DFT results

corundum-type gallium sesquioxide, Znᵢ, charge state +2; HSE06; Zn self-force constant along the softest principal axis 11.8 eV/Å²; on-site force constant of Zn along the intermediate principal axis 11.8 eV/Å²; maximum principal value of the onsite force-constant tensor Φii of the zinc atom 23.4 eV/Å²
beta-trisilicon tetranitride in #176, Zn_{Si}, neutral charge state, spin magnetic moment 2 μB; HSE06 (remark: its small supercell probably lowers the symmetry; the force constants are rough); Zn self-force constant along the softest principal axis 9.6 eV/Å²; on-site force constant of Zn along the intermediate principal axis 14.9 eV/Å²; maximum principal value of the onsite force-constant tensor Φii of the zinc atom 21.9 eV/Å²